compound	symmetry	functional	remark	result
Mn2Fe5Co	P3m1	r2SCAN	doubtful: a missing or small moment may come from starting with too little spin, or none	lattice parameter along the a axis 2.442 Å; c-axis lattice parameter 15.49 Å; density ρ 9.300 g/cm3; average nearest-neighbor distance 2.385 Å
tetragonal CrLaRh$_6$	P4/mmm	MS0	-	density of states N(E) averaged over approximately E$_F$ ± 0.2 eV 0.785 states/eV per atom